crystal; space group; system; functional; remark; result
adsorbate-free W (110) facet; -; "Mo atom (in Cl3Mo; bonded to 3 Cl, and to 4 W of the surface) of the adsorbed product of the step MoCl4* → MoCl3* + Cl* (earlier: MoCl5 dissociates at its bond to Cl), surface coverage 0.88 nm⁻²"; r2SCAN ΔSCF on r2SCAN+rVV10 geometries; "its lab check passed, but had no case like this; its calibration, in a metal, may not carry over; the product may have lower forms; less sure for a transition metal in a compound"; E_B(Mo 3d5/2) (E_F = 0, calibrated to one experimental line) 227.62 eV
Si substituting for Ti at the (011) twin boundary in C54 TiSi2; -; 3.53 solute atoms per nm², with a the shortest axis and c the longest; r2SCAN + Landauer transport; "this method missed its lab check on pure metals' clean boundaries; may not be converged"; "excess specific resistance relative to the clean boundary 0.822 fΩ m²; areal resistance 1.65 fΩ m²; electron reflection coefficient R (mean) 50.2 %; specific Landauer conductance (per unit area) 0.3044 ×10¹⁵ S/m²"
SiH2N(CH3)2_ad → SiHN(CH3)2_ad + H_ad on the (010) facet of ScSi terminated by both Sc and Si (axis lengths c < a < b); -; -; optB88-vdW//rev-vdW-DF2; "the same calculation in rev-vdW-DF2 missed its lab check; the program warned about an electronic state"; activation energy from the adsorbed reactant 0.34 eV
α-quartz SiO2; P3221, no. 154; substitutional Be impurity at the Si site, N↑ − N↓ equivalent to 0 μB at q = 0 and 1 μB at q = -1; HISS; "the spin is unsure; a lower electronic state was found; one vibration describes it poorly; such barriers missed their lab check, and real ones can be far lower"; "Marcus barrier for conduction-band electron capture by the 0 charge state 0.18 eV; classical hole trapping barrier from configuration-coordinate potential energy curves, defect charge -1 before capture 0.01 eV; Marcus activation energy for hole capture by the defect in charge state -1 0.09 eV"
dissociative electron attachment to gas-phase WHCl3 yielding H⁻ and WCl3; -; -; PBE0-D3(BJ)//ωB97X-D3(BJ); not checked against measurements; 0 K thermochemical limit for the reaction 2.14 eV
H atom transfer from adsorbed CH2CHCH to the Si-terminated TaSi2(10-12) surface, leaving CHCHCH*; -; -; harmonic transition-state theory on r2SCAN+rVV10//rev-vdW-DF2; the same calculation in rev-vdW-DF2 missed its lab check on barriers; "log10(k_f/s⁻¹) at 200 °C 6.3; log10(k_f/s⁻¹) at 300 °C 7.4; log10(k_f/s⁻¹) at 400 °C 8.2; log10(k_rev/s⁻¹) at 300 °C, per site at unit coverages 2.8"
dissociative electron attachment to gas-phase NiPr2 yielding H⁻ and (CH3)2CHNC(CH3)2; -; parent molecule: diisopropylaminyl radical; B2GP-PLYP-D3(BJ)//ωB97X-D3(BJ); not checked against measurements; 0 K thermochemical limit for the reaction 0.62 eV
amorphous SiBCN with 8% H (modelled as Si28B24N54C8H10); -; one CO molecule, at one cell's lowest site, centred 3.24 Å from the nearest atom of the undisturbed glass, closest contact C to H 2.68 Å; rev-vdW-DF2 on r2SCAN+rVV10 geometries; "not checked against measurements; the glass is a bond-switching model; for the intact gas, which may also react with the glass"; ΔE_sol (free gas → dissolved state, negative if exothermic) -0.43 eV
perovskite-type CaTiO3 in which hafnium replaces 5 of the titanium atoms in 8 formula units; -; P1, one SQS, σ_ij = 0, pseudocubic frame with a ≤ b ≤ c; DFT (LDA); "not checked against measurements; includes local shifts around the defects"; "mean polar displacement Δ_Ti along a 0.066 Å; mean polar off-centring of titanium along the b axis 0.000 Å; site-averaged Ti polar displacement δ_c 0.065 Å"
the reaction CHCCHCHC* → CHCHC* + CHC* on N-terminated ε-TaN(10-11); -; -; harmonic transition-state theory on rev-vdW-DF2; "this method missed its lab check on barriers; the barrier may be far too high, as the path may not begin at the reactant's lowest pose"; "log10(k_f/s⁻¹) at 200 °C -0.1; log10(k_f/s⁻¹) at 300 °C 2.1; log10(k_f/s⁻¹) at 400 °C 3.7; log10(k_rev/s⁻¹) at 300 °C, per site at unit coverages 0.2"
Rh(acac)(cod) adsorbed on Rh(211); -; acac: acetylacetonate, cod: 1,5-cyclooctadiene; rev-vdW-DF2; -; "ZPE change on adsorption -0.1 eV; q_ads (Bader) -0.26 e; ΔWF on adsorption, 1.78 nm² per adsorbate -1.00 eV; wavenumber of the stiffest harmonic adsorbate mode 3031 cm^-1"
HfZrO4; Pc, no. 7; H-O pair (H_i–O_i), polar orthorhombic phase, Hf and Zr in alternate (001) planes, charge 0, spin 1/2, about C1 symmetry, nucleus: Zr with 7 O at 2.10 to 2.24 Å, 3.6 Å from the atom with the most spin; hybrid DFT (HSE06); "this charge is never the stable one; the isotropic part is numerically unsure by about 3 MHz; the isotropic part lacks core polarization"; "smallest-magnitude principal value of the ⁹¹Zr hyperfine tensor 5.20 MHz; ⁹¹Zr principal hyperfine coupling constant of intermediate magnitude 7.77 MHz; zirconium-91 principal hyperfine coupling (largest in magnitude) 8.13 MHz"